Task: estimate the r²SCAN+rVV10 result for the neutral Ga vacancy (VGa) in InGaAl₄Sb₆ [Pm] (48-atom cell, chemical potentials of the pure elements) (remark: doubtful).
Answer: defect formation energy 2.41 eV

Q: What does r2SCAN give for a neutral In-on-Sb antisite (site 2 of 4) in Au4In3SnSb4 [Cm] (36-atom cell)?
A: The mean outward shift of the defect site's first shell of neighbours is 0.006 Å and the largest shift of a host atom is 0.142 Å.